First-principles data

MgSiN2, (110) film, ~10 Å thick, indexed on the ordered crystal's axes, outermost Mg replaced by Ge
functional: PBEsol
electron affinity: 3.37 eV